Computed values

At the hybrid DFT (HSE06) level, Cu2MgO4 (Imma, no. 74) shows a max abs(m) in Cu atomic spheres of 0.82 μ_B and a max abs(m) in O atomic spheres of 0.28 μ_B.
According to hybrid DFT (HSE06), Cs2NbCl4F2 (I4/mmm, no. 139) has a max abs(m) in Nb atomic spheres of 0.42 μ_B.
According to hybrid DFT (HSE06), CeAl2CmO6 (Imm2, no. 44) has a largest absolute value of the integrated magnetization in a Cm atomic sphere of 6.48 μ_B and a max abs(m) in Ce atomic spheres of 0.94 μ_B.
At the hybrid DFT (HSE06) level, Ba3CuSb2O9 (Cmc21, no. 36) shows a max abs(m) in Cu atomic spheres of 0.74 μ_B.
At the hybrid DFT (HSE06) level, Ag2CoScF7 (Imma, no. 74) shows a max abs(m) in Co atomic spheres of 2.64 μ_B.
In experiments on TbCrO3 (Pnma), the ordered moment is 2.85 μB (for Cr, 4.2 K). According to hybrid DFT (HSE06), perovskite terbium orthochromite (remark: 4f moments left out) has a max abs(m) in Cr atomic spheres of 2.41 μ_B.
At the hybrid DFT (HSE06) level, 4H-niobium(IV) selenide shows a max abs(m) in Nb atomic spheres of 0.58 μ_B.
At the hybrid DFT (HSE06) level, Ba2ScMoO6 (I4/mmm, no. 139) shows a max abs(m) in Mo atomic spheres of 0.49 μ_B.
At the hybrid DFT (HSE06) level, Rb2Ni(SeO4)2·6H2O (P21/c, no. 14) shows a max abs(m) in Ni atomic spheres of 1.74 μ_B.
At the hybrid DFT (HSE06) level, KCu(HSeO3)2Br (P2/c, no. 13) shows a max abs(m) in Cu atomic spheres of 0.76 μ_B.
According to hybrid DFT (HSE06), NaAg2SeCl8 (P2/m) has a max abs(m) in Ag atomic spheres of 0.21 μ_B and a max abs(m) in Cl atomic spheres of 0.11 μ_B.
At the hybrid DFT (HSE06) level, NaAgRhF6 (P42nm, no. 102) shows a max abs(m) in Rh atomic spheres of 0.56 μ_B.
According to hybrid DFT (HSE06), CePu2O4 (Fd-3m, no. 227) has a max abs(m) in Pu atomic spheres of 4.52 μ_B and a max abs(m) in Ce atomic spheres of 1.06 μ_B.
According to hybrid DFT (HSE06), NiPtO4 (Cmmm) has a max abs(m) in Ni atomic spheres of 1.53 μ_B, a max abs(m) in Pt atomic spheres of 0.44 μ_B and a max abs(m) in O atomic spheres of 0.39 μ_B.
According to hybrid DFT (HSE06), CoMnP2O7 (P1, no. 1) has a max abs(m) in Mn atomic spheres of 4.26 μ_B and a max abs(m) in Co atomic spheres of 2.65 μ_B.
According to hybrid DFT (HSE06), Ba2ScIrO6 (Fm-3m, no. 225) has a max abs(m) in Ir atomic spheres of 0.90 μ_B and a max abs(m) in O atomic spheres of 0.11 μ_B.